First-principles data

Formula & Symmetry & Method & Result \\
\hline
SrRuTeO6 & P312 & DFT (r2SCAN) & avg. on-site spring constant k of Sr 90 N/m; avg. on-site spring constant k of Ru 519 N/m; avg. on-site spring constant k of Te 637 N/m; avg. on-site spring constant k of O 213 N/m \\
monoclinic K$_2$TeCl$_6$ & - & r²SCAN+rVV10 & avg. on-site spring constant k of K 25 N/m; avg. on-site spring constant k of Te 221 N/m; avg. on-site spring constant k of Cl 54 N/m \\
cubic Ba$_2$GaNbO$_6$ & Fm-3m & DFT (r2SCAN) & avg. on-site spring constant k of Ba 135 N/m; avg. on-site spring constant k of Ga 198 N/m; avg. on-site spring constant k of Nb 449 N/m; avg. on-site spring constant k of O 171 N/m \\
elpasolite K$_2$LiAlF$_6$ & - & DFT (r2SCAN) & avg. on-site spring constant k of K 61 N/m; avg. on-site spring constant k of Li 36 N/m; avg. on-site spring constant k of Al 390 N/m; avg. on-site spring constant k of F 122 N/m \\
hexagonal Rb$_2$GeSi$_3$O$_9$ & P6$_3$/m & DFT (r2SCAN) & avg. on-site spring constant k of Rb 47 N/m; avg. on-site spring constant k of Ge 439 N/m; avg. on-site spring constant k of Si 749 N/m; avg. on-site spring constant k of O 342 N/m \\
rhombohedral RbScO$_2$ & R-3m & DFT (r2SCAN) & avg. on-site spring constant k of Rb 74 N/m; avg. on-site spring constant k of Sc 222 N/m; avg. on-site spring constant k of O 143 N/m \\
Ni-diopside (CaNiSi$_2$O$_6$) & - & r²SCAN+U & avg. on-site spring constant k of Ca 132 N/m; avg. on-site spring constant k of Ni 202 N/m; avg. on-site spring constant k of Si 729 N/m; avg. on-site spring constant k of O 322 N/m \\
rhombohedral Ba$_7$Ga(BO$_3$)$_6$ & R-3 & DFT (r2SCAN) & avg. on-site spring constant k of Ba 88 N/m; avg. on-site spring constant k of Ga 181 N/m; avg. on-site spring constant k of B 556 N/m; avg. on-site spring constant k of O 264 N/m \\